DFT results

Formula  Space group  Functional  Result
As3Sc5  No. 62  r2SCAN meta-GGA  γ (most stable face and termination) 1.11 J/m2; WF of the most easily formed facet in its most stable termination 3.59 eV
HfHoPt6  No. 123  r2SCAN meta-GGA  γ (most stable face and termination) 1.80 J/m2; WF of the most easily formed facet in its most stable termination 4.51 eV; plan-view Pt share of the lowest-surface-energy plane 74 %
Sc14ThN15  I4/m  r2SCAN meta-GGA  γ (most stable face and termination) 0.92 J/m2; WF of the most easily formed facet in its most stable termination 1.85 eV